1. perovskite polymorph of SrTiO3, (110) film clamped to the lattice of SrRuO3, space group Cc, pseudocubic axes a ≤ b: DFT (PBEsol) (remark: the same calculation in PBEsol on the r2SCAN+rVV10 structure missed its lab check) high-frequency dielectric constant along a 6.12, high-frequency relative permittivity ε_∞ in the b direction 6.12, electronic (ion-clamped) permittivity along c 6.07
2. a shorted capacitor of polar (Pca21) Hf0.5Zr0.5O2 (111) between Rh(111) electrodes, 6 cation planes thick, ordered alloy, fcc Rh strained to fit the film, abrupt single-domain model, polarization counted from cubic fluorite, polarized from bottom to top, with one O vacancy just under cation plane 2 from the bottom (by its place in the cubic fluorite), on a site that is fourfold in the bulk, one per 45 Å², neutral cell, planes counted from the interface that the polarization points away from: r²SCAN+rVV10 (remark: not checked against measurements; the defect is spread over several sites) mean QTAIM charge of the cations in cation plane 1 2.53 e, mean QTAIM charge of the cations in cation plane 2 2.66 e, mean QTAIM charge of the cations in cation plane 3 2.67 e, mean QTAIM charge of the cations in cation plane 4 2.67 e, mean QTAIM charge of the cations in cation plane 5 2.67 e, mean QTAIM charge of the cations in cation plane 6 2.53 e
3. amorphous InGaZnO_x (In/Ga/Zn molar ratio 2/1/3), Zn atom (bonded to 4 O at 1.96 to 2.05 Å) (the lower in coupling of 2 such), defect-free quenched configuration #2: r²SCAN with semicore states (remark: such values missed their lab check; a learned potential made the glass) ⁶⁷Zn NQCC (C_Q) -19.3 MHz
4. Ru(0001), with a quarter layer of O in hcp hollows (2×2), surface Ru atom (bonded to H and 9 Ru, and to Al of the adsorbate; 1.2 Å below the adsorbate-free surface's top heavy atom; one of 2 alike) beside reacted AlH3(NMe3) (split into C3H11AlN (on O and Ru) and H (on Ru)), coverage 0.99 per nm²: r²SCAN+rVV10 (remark: other products may be lower) d(Ru–H) 1.69 Å, Ru-Ru bond length (min) 2.58 Å, longest Ru–Ru bond length 2.76 Å, d(Ru–Al_ads) 2.53 Å
5. c-Si, titanium at an interstitial site, charge +1, spin 3/2, about Td symmetry, nucleus: Ti with 10 Si at 2.47 to 2.77 Å, part of the defect and with the most spin: r²SCAN on HSE06 geometries atomic spin population (Voronoi partitioning) 1.467 electrons
6. RhSi in Pnma, free-standing 0.43 nm diameter [100] nanowire, 6 atoms per repeat, as Rh3Si3, 300 K, current along the wire: DFT (r2SCAN) (remark: not checked against measurements; partly reconstructed from the ideal cut) ballistic quantum conductance at ΔE_F = -0.2 eV 0.974 G₀, ballistic quantum conductance at ΔE_F = -0.1 eV 0.996 G₀, ballistic quantum conductance at ΔE_F = +0.1 eV 1.00 G₀, ballistic quantum conductance at ΔE_F = +0.2 eV 0.986 G₀
7. As substituting for Si at the (211) twin boundary in C11b WSi2, one solute atom per 0.85 nm²: DFT (PBEsol) (remark: not checked against measurements) solute binding energy at the most stable site relative to a substitutional site in bulk WSi2, negative if bound -0.65 eV
8. amorphous InGaZnO_x (In/Ga/Zn molar ratio 5/1/3), O atom (bonded to 2 In and 2 Zn; 2.67 Å from the defect) at an O vacancy holding two H (charge 0; as two H on metals; the missing O was bonded to 2 In and 1 Zn; nearest metals In at 2.1 Å, In at 2.1 Å, Zn at 2.2 Å, In at 3.2 Å and Zn at 3.2 Å): LAK on r²SCAN geometries (remark: such values missed their lab check; a learned potential made the glass) oxygen-17 quadrupolar coupling C_Q 3.09 MHz
9. amorphous InGaZnO_x (In/Ga/Zn molar ratio 5/1/6), O atom (neighbours Zn at 2.12 Å (which has 4 O), In at 2.13 Å (5 O), In at 2.16 Å (5 O), Zn at 2.17 Å (5 O); 2.27 Å from the defect) at an O vacancy (charge +2; the missing O was bonded to 1 In and 3 Zn; nearest metals Zn at 2.0 Å, In at 2.3 Å, Zn at 2.4 Å, Zn at 2.5 Å and In at 3.6 Å): LAK on r²SCAN geometries (remark: such values missed their lab check; a learned potential made the glass) oxygen-17 quadrupolar coupling C_Q -2.54 MHz, electric-field-gradient (EFG) asymmetry η 0.53
10. polar orthorhombic (Pca21) ZrO2 with La on 6.25% of the cation sites and compensating vacancies on 1.56% of the O sites, stress-free, one Zr30La2O63 SQS, monodomain, 1 = long axis, 3 = polarization direction with fluorite as the nonpolar reference: DFT (LDA) (remark: not checked against measurements) e33 -1.83 C m⁻², e31 -1.10 C m⁻², e32 -1.72 C m⁻², e15 -0.17 C m⁻², e24 0.74 C m⁻²
11. dissociation of an isolated Ta(SiH3)F4 molecule into Ta(SiH3)F3 and F⁻ upon capture of a free electron: r²SCAN-D4//ωB97X-D3(BJ) (remark: not checked against measurements) thermodynamic threshold energy at 0 K 2.80 eV
12. rock-salt TiC in Fm-3m, no. 225, substitutional zirconium on the titanium site: DFT (PBEsol) (remark: not checked against measurements) formation energy change ΔE_form for a -1.5% hydrostatic change in cell volume 157 meV, formation energy change ΔE_form for a +1.5% hydrostatic change in cell volume -151 meV, change in defect formation energy at -2% biaxial strain in the (001) plane 351 meV, change in defect formation energy at +2% biaxial strain in the (001) plane -289 meV, formation energy change ΔE_form (uniaxial stress ∥ [100], -1% strain) 69 meV, formation energy change ΔE_form (uniaxial stress ∥ [100], +1% strain) -62 meV
13. loss of one Br atom from adsorbed SiBr2 to the surface, forming SiBr* and Br*, on Si-terminated TiSi2 (C54) (111): rev-vdW-DF2 (remark: this method missed its lab check) activation barrier relative to the adsorbed reactant 0.50 eV, E_a,app (from the gas-phase reactant) -1.54 eV
14. Ta2Si in I4/mcm, stoichiometric crystal: r²SCAN + transition-state theory with r²SCAN vibrations (remark: this method missed its lab check on diffusion in compounds; a lower path may exist) in-plane (basal) diffusion activation energy Q at 300 °C for net transport of entire formula units (not tracer diffusion) 6.79 eV, log10 of the mass-transport (not tracer) diffusion coefficient of whole formula units in cm²/s at 100 °C in the basal plane -90.0, log10 of the mass-transport (not tracer) diffusion coefficient of whole formula units in cm²/s at 300 °C in the basal plane -58.0, log10 of the mass-transport (not tracer) diffusion coefficient of whole formula units in cm²/s at 400 °C in the basal plane -49.1, pre-exponential factor of the net-transport (non-tracer) diffusion coefficient of whole formula units in the basal plane 50 cm²/s, diffusional activation volume, net transport of stoichiometric formula units rather than tracer, in-plane (basal) 1.16 atomic volumes
15. a-SiO2 slab with 4.1 surface OH per nm², tris(acetylacetonato)ruthenium adsorbed on a full inhibitor layer of (dimethylamino)trimethylsilane (bound by SiMe3(NMe2) + H* → SiC3H9* + C2H7N; 2.8 per nm²), surface cell area 1.45 nm², p = 10 Pa: transition-state theory on r²SCAN+rVV10 (remark: not checked against measurements; crowded by its periodic images; one patch of a glass that a learned potential made; the slab has a lower form; with estimated vibrations) log10 of the equilibrium fractional coverage by the intact molecule at 250 °C, ignoring reactions -8.0
16. disordered RuO2 layer on Ru(0001), with 3.8 OH per nm² (a model of ruthenium's native oxide), reaction O-[C3H9Si]* + MoCl5 → O-MoCl4* + [C3H9Si]Cl at a full inhibitor layer of (dimethylamino)trimethylsilane (bound by SiMe3(NMe2) + H* → SiC3H9* + C2H7N; 2.5 per nm²), less one molecule per cell,, surface cell area 1.57 nm²: optB88-vdW//r²SCAN+rVV10 (remark: not checked against measurements; a surface atom is drawn up, over an unknown barrier; its electronic state is in doubt; one patch of a glass that a learned potential made; other bonds change too) reaction energy with the products still adsorbed, referenced to the separated reactants -0.86 eV, reaction energy including product desorption, relative to the separated reactants -1.27 eV